At the BEEF-vdW level, Ca3MgCu2 [P4/mmm] (+0.5% biaxial strain in the (100) plane) shows a mean density of states in a window of roughly ±0.2 eV centred on EF of 0.860 states/eV per atom, a strain energy per atom of 0.142 meV/atom and an average in-plane normal stress (+ tensile, − compressive) of 0.251 GPa.
At the HSE level, Ni4 Sn1 Y1 [No. 65] shows a mean density of states in a window of roughly ±0.2 eV centred on EF of 0.507 states/eV per atom, a Hill shear modulus of 61.76 GPa, a Young's modulus (Voigt–Reuss–Hill average) of 161.5 GPa, a Hill-averaged Poisson ratio of 0.308, a speed of sound (longitudinal, polycrystalline) of 5.223 km s⁻¹ and a shear sound speed (polycrystalline) of 2.754 km s⁻¹.
According to LDA (VWN), Mo5 W1 [No. 12] has a mean density of states in a window of roughly ±0.2 eV centred on EF of 0.601 states/eV per atom.
At the GGA-PBEsol level, La2 Sc1 Si2 [No. 71] shows a mean density of states in a window of roughly ±0.2 eV centred on EF of 0.986 states/eV per atom, a Hill shear modulus of 40.28 GPa, a Young's modulus (Voigt–Reuss–Hill average) of 101.1 GPa, an isotropically averaged Drude plasma energy of 2.663 eV, a bulk resistivity × MFP, directional mean of 21.17 10⁻¹⁶ Ω m² and a Hill-averaged Poisson ratio of 0.255.
According to vdW-DF-cx, ZrV [P4/nmm] has a mean density of states in a window of roughly ±0.2 eV centred on EF of 1.162 states/eV per atom and an average Fermi velocity of 2.902 10⁵ m/s.
According to GGA-PBEsol, As2 Ni1 Pd1 Zn2 [No. 115] (-0.75% uniaxial strain parallel to [100]) has a mean density of states in a window of roughly ±0.2 eV centred on EF of 0.345 states/eV per atom, a strain energy per atom of 0.027 meV/atom and a σ (uniaxial, tension positive) of -0.302 GPa.
According to LDA, Pd3 Pt1 [No. 139] has a mean density of states in a window of roughly ±0.2 eV centred on EF of 1.976 states/eV per atom, an average Fermi velocity of 2.734 10⁵ m/s and an energy relative to the Pm-3m phase of 5.33 meV/atom.
According to LAK, NiAl4Ga [P4/mmm] has a mean density of states in a window of roughly ±0.2 eV centred on EF of 0.233 states/eV per atom.